According to optB86b-vdW, a parallel bilayer of PtS2 on GaS midway between AbbA BcA and AbbA CaB stacking (sites lettered from the bottom, anions in capitals, strained to a common lattice) (remark: not checked against measurements; sensitive to the choice of valence shells) has a relative energy (AbbA BcA stacking taken as zero) of 19.24 meV per unit cell and an interlayer separation measured between the facing planes of atoms of 3.115 Å.
At the rev-vdW-DF2 level, a parallel bilayer of HfSe2 on GaSe midway between AbbA BcA and AbbA CaB stacking (sites lettered from the bottom, anions in capitals, strained to a common lattice) (remark: not checked against measurements; sensitive to the choice of valence shells) shows a relative energy (AbbA BcA stacking taken as zero) of 20.39 meV per unit cell and an interlayer separation measured between the facing planes of atoms of 3.253 Å.
At the r²SCAN+rVV10 level, a parallel bilayer of SnS2 on GaSe with its upper layer shifted 1/6 of the cell's long diagonal from AbbA AbC stacking (sites lettered from the bottom, anions in capitals, strained to a common lattice, AbbA BcA is at 1/3) (remark: not checked against measurements) shows a relative energy (AbbA BcA stacking taken as zero) of 45.94 meV per unit cell, an interlayer separation measured between the facing planes of atoms of 3.569 Å and a potential step (top vacuum minus bottom vacuum) of -34.8 mV.
At the optB86b-vdW level, a parallel bilayer of HfS2 on GaS midway between AbbA BcA and AbbA CaB stacking (sites lettered from the bottom, anions in capitals, strained to a common lattice) (remark: not checked against measurements; sensitive to the choice of valence shells) shows a relative energy (AbbA BcA stacking taken as zero) of 18.06 meV per unit cell and an interlayer separation measured between the facing planes of atoms of 3.166 Å.
At the optB86b-vdW level, a parallel bilayer of SnSe2 on GaSe in AbbA AbC stacking (sites lettered from the bottom, anions in capitals, strained to a common lattice) (remark: not checked against measurements; sensitive to the choice of valence shells) shows a relative energy (AbbA BcA stacking taken as zero) of 76.76 meV per unit cell and an interlayer separation measured between the facing planes of atoms of 3.798 Å.